DFT results

| compound | symmetry | method | result |
|---|---|---|---|
| LiMnO₄Pd₂ | Cccm | r2SCAN+U | largest site-resolved magnetic moment 3.25 μB; net magnetization 0.00 T; E(lowest non-FM order) − E(FM) -39 meV per magnetic atom |
| As₃Ca₂CuMn₂ | P6₃/mmc | r²SCAN | largest site-resolved magnetic moment 4.03 μB; net magnetization 0.00 T; E(lowest non-FM order) − E(FM) -321 meV per magnetic atom |
| Co₅CrGe₂ | P4/mmm | PBE | largest site-resolved magnetic moment 2.07 μB; net magnetization 1.00 T; spin polarization ratio at the Fermi energy (absolute value) 6 %; E(lowest non-FM order) − E(FM) 65 meV per magnetic atom |
| AgF₆Ni₂ | P2₁/c | r²SCAN | largest site-resolved magnetic moment 1.68 μB; net magnetization 0.00 T; E(lowest non-FM order) − E(FM) -28 meV per magnetic atom |